DFT results

Within harmonic transition-state theory on RPBE//rev-vdW-DF2, the CHCCHCCH* + O* → CHCCHCC* + OH* step on the (0001) surface of Ru is found to have a log10 of the forward rate constant in s⁻¹ (200 °C, per site at unit coverages) of -4.9, a log10 of the forward rate constant in s⁻¹ (300 °C, per site at unit coverages) of -1.7, a log10 of the forward rate constant in s⁻¹ (400 °C, per site at unit coverages) of 0.5 and a log10 of the backward rate constant in s⁻¹ (300 °C, per site at unit coverages) of 4.6.

Within harmonic transition-state theory on optB88-vdW//rev-vdW-DF2, the CH₃CHC(O)CHCHCHC* + O* → CH₃CHC(O)CCHCHC* + OH* step on the (111) surface of Ir (remark: the same calculation in rev-vdW-DF2 missed its lab check on barriers) is found to have a log10 of the forward rate constant in s⁻¹ (200 °C, per site at unit coverages) of 2.1, a log10 of the forward rate constant in s⁻¹ (300 °C, per site at unit coverages) of 4.1, a log10 of the forward rate constant in s⁻¹ (400 °C, per site at unit coverages) of 5.5 and a log10 of the backward rate constant in s⁻¹ (300 °C, per site at unit coverages) of 7.3.

the IrH(PF₃)₂* → IrH(PF₃)* + PF₃* step on the Si-terminated IrSi(011) surface, indexed with b < a < c was studied in harmonic transition-state theory on rev-vdW-DF2 (remark: this method missed its lab check on barriers), where its log10 of the forward rate constant in s⁻¹ (200 °C) equals 0.2, its log10 of the forward rate constant in s⁻¹ (300 °C) equals 2.5, its log10 of the forward rate constant in s⁻¹ (400 °C) equals 4.2 and its log10 of the backward rate constant in s⁻¹ (300 °C, per site at unit coverages) equals 2.8.

the elementary step *BOC(CH₃)(CHC(CH₃)(O)) → *acac + *B over Mo(110) (acac: acetylacetonate) was studied in harmonic transition-state theory on RPBE//rev-vdW-DF2, where its log10 of the forward rate constant in s⁻¹ (200 °C) equals 0.3, its log10 of the forward rate constant in s⁻¹ (300 °C) equals 2.4, its log10 of the forward rate constant in s⁻¹ (400 °C) equals 3.8 and its log10 of the backward rate constant in s⁻¹ (300 °C, per site at unit coverages) equals 1.1.

surface decomposition of CH₃NCH* to CH₂NCH* + H* on the Al termination of θ-CuAl₂(001) was studied in harmonic transition-state theory on RPBE//rev-vdW-DF2, where its log10 of the forward rate constant in s⁻¹ (200 °C) equals 3.3, its log10 of the forward rate constant in s⁻¹ (300 °C) equals 4.8, its log10 of the forward rate constant in s⁻¹ (400 °C) equals 5.9 and its log10 of the backward rate constant in s⁻¹ (300 °C, per site at unit coverages) equals 7.4.

conversion of surface-bound cyclo[CH(O)CH₂CH₂CHCHCH₂CH₂CH] to cyclo[C(O)CH₂CH₂CHCHCH₂CH₂CH] by O adatoms, with OH* as co-product, on Cu(111) was studied in harmonic transition-state theory on r²SCAN+rVV10//rev-vdW-DF2 (remark: the same calculation in rev-vdW-DF2 missed its lab check on barriers), where its log10 of the forward rate constant in s⁻¹ (200 °C, per site at unit coverages) equals 4.0, its log10 of the forward rate constant in s⁻¹ (300 °C, per site at unit coverages) equals 5.7, its log10 of the forward rate constant in s⁻¹ (400 °C, per site at unit coverages) equals 6.9 and its log10 of the backward rate constant in s⁻¹ (300 °C, per site at unit coverages) equals -3.6.

the reaction AlHF2* → AlHF* + F* on Al/Ir-terminated IrAl(110) was studied in harmonic transition-state theory on RPBE//rev-vdW-DF2 (remark: a bond is so stretched that an adsorbate may be little more than its pieces; the saddle has no imaginary mode on a rigid slab), where its log10 of the forward rate constant in s⁻¹ (200 °C) equals 0.2, its log10 of the forward rate constant in s⁻¹ (300 °C) equals 2.5, its log10 of the forward rate constant in s⁻¹ (400 °C) equals 4.0 and its log10 of the backward rate constant in s⁻¹ (300 °C, per site at unit coverages) equals 9.2.

the bond scission of adsorbed CH₃CH that gives CH₂CH* and H* on rhodium (111) was studied in harmonic transition-state theory on RPBE//rev-vdW-DF2, where its log10 of the forward rate constant in s⁻¹ (200 °C) equals 6.4, its log10 of the forward rate constant in s⁻¹ (300 °C) equals 7.6, its log10 of the forward rate constant in s⁻¹ (400 °C) equals 8.4 and its log10 of the backward rate constant in s⁻¹ (300 °C, per site at unit coverages) equals 8.2.

Within harmonic transition-state theory on rev-vdW-DF2, SiN(CH₃)₂* + H* → HN(CH₃)₂* + Si* on the mixed cobalt–silicon-terminated (100) surface of CoSi (remark: this method missed its lab check on barriers; the saddle is only one stage's, and another may be higher; DFT didn't follow the whole path) is found to have a log10 of the forward rate constant in s⁻¹ (200 °C, per site at unit coverages) of 6.2, a log10 of the forward rate constant in s⁻¹ (300 °C, per site at unit coverages) of 7.5, a log10 of the forward rate constant in s⁻¹ (400 °C, per site at unit coverages) of 8.5 and a log10 of the backward rate constant in s⁻¹ (300 °C, per site at unit coverages) of 5.3.

Within harmonic transition-state theory on optB88-vdW//rev-vdW-DF2, the reaction Al(C2H5)3F* + TiF3* → Al(C2H5)2F* + Ti(C2H5)F3* on Al-terminated γ-TiAl(110) (remark: the same calculation in rev-vdW-DF2 missed its lab check on barriers; a lower minimum lies just before the saddle) is found to have a log10 of the forward rate constant in s⁻¹ (200 °C, per site at unit coverages) of 5.4, a log10 of the forward rate constant in s⁻¹ (300 °C, per site at unit coverages) of 6.6 and a log10 of the forward rate constant in s⁻¹ (400 °C, per site at unit coverages) of 7.6.

Within harmonic transition-state theory on rev-vdW-DF2, the surface reaction CH₃C(O)CHCCH₂* → CH₃CCHCCH₂* + O* on the Si-terminated PtSi(011) surface (axes b < a < c) (remark: this method missed its lab check on barriers) is found to have a log10 of the forward rate constant in s⁻¹ (200 °C) of -0.8, a log10 of the forward rate constant in s⁻¹ (300 °C) of 1.6, a log10 of the forward rate constant in s⁻¹ (400 °C) of 3.2 and a log10 of the reaction probability per collision from the gas (300 °C) of 0.0.

the surface reaction Rh(C₂H₄)F₅_ads → RhF₅_ads + C₂H₄_ads at the Al/Rh-terminated (110) surface of RhAl was studied in harmonic transition-state theory on r²SCAN+rVV10//rev-vdW-DF2 (remark: the same calculation in rev-vdW-DF2 missed its lab check on barriers; only an estimate, as no saddle converged; further bonds break past the saddle), where its log10 of the forward rate constant in s⁻¹ (200 °C) equals 3.7, its log10 of the forward rate constant in s⁻¹ (300 °C) equals 5.6, its log10 of the forward rate constant in s⁻¹ (400 °C) equals 6.9 and its log10 of the backward rate constant in s⁻¹ (300 °C, per site at unit coverages) equals -8.3.